Calculated properties

Task: estimate the BEEF-vdW result for a free-standing 2D crystal of PbO (space group #62) (number of layers: 4).
Answer: electron affinity (EA) 2.82 eV

Q: What does r²SCAN give for a V_F× center in Cs₂KTiF₆ (space group #225) (supercell size: 30 atoms)?
A: The DOS near EF (about ±0.4 eV) is 0.249 states/eV per atom, the near-EF spin polarization is 99.82 %, the total spin moment per cell is 3.998 μ_B and the highest spin magnetic moment among all atomic sites is 1.165 μ_B.

Task: estimate the r²SCAN result for CuMn₂Sn₂ (space group #51).
Answer: DOS near EF (about ±0.4 eV) 0.523 states/eV per atom, near-EF spin polarization -31.70 % and highest spin magnetic moment among all atomic sites 3.592 μ_B

Q: What does r²SCAN+rVV10 give for PdRh2PtAg2 (space group C2/m)?
A: The DOS near EF (about ±0.4 eV) is 1.189 states/eV per atom and the RhPtAg–PdRhAg mixing energy (P2/m endmembers as reference) is -2.829 meV per atom.

Task: estimate the HSEsol result for Zn substituting for In in Mg2InGa (space group P4/mmm) (12.5% Zn).
Answer: DOS near EF (about ±0.4 eV) 0.325 states/eV per atom

Task: estimate the GGA-PBEsol result for a Hf_Ti center in TiMo₂ (space group #139) (1-in-9 replacement).
Answer: DOS near EF (about ±0.4 eV) 0.853 states/eV per atom

Task: estimate the LDA result for a free-standing 2D crystal of ordered WS₀.₅Te₁.₅ (space group #6) (1L) (remark: doubtful).
Answer: electron affinity (EA) 4.87 eV

Task: estimate the HSE result for a Pt_Sc× center in Sc₃PtGa₅ (space group #189) (supercell size: 27 atoms).
Answer: DOS near EF (about ±0.4 eV) 0.287 states/eV per atom

Q: What does r²SCAN+D3(BJ) give for a free-standing 2D crystal of VSn₂S₆ (space group #148) (number of layers: 2)?
A: The DOS near EF (about ±0.2 eV) is 0.292 states/eV per atom.

Task: estimate the PET-OMat-S (machine-learned potential) result for Cd₂SnPbAs₂Sb₂ (space group #1).
Answer: polycrystalline shear modulus in the Voigt-Reuss-Hill approximation 16.72 GPa, aggregate Young's modulus Y (VRH) 43.84 GPa, highest zone-center phonon frequency of the computed cell 198.0 1/cm, Poisson's ratio (Voigt–Reuss–Hill average) 0.311, longitudinal sound speed in the polycrystalline material 3.233 km/s and polycrystalline transverse sound velocity 1.693 km/s

Q: What does HSE give for a Ga_Eu× center in EuGa₄ (space group #139) (gallium-rich, 25 atoms/cell) (remark: doubtful: it includes the strain energy of another functional's geometry)?
A: The energy of formation is 0.56 eV.

Task: estimate the vdW-DF3-opt1 result for a neutral Pd-on-Bi antisite in TaPd6Bi (space group P4/mmm) (32-atom cell, from the pure elements) (remark: doubtful: it includes the strain energy of another functional's geometry).
Answer: energy of formation -0.25 eV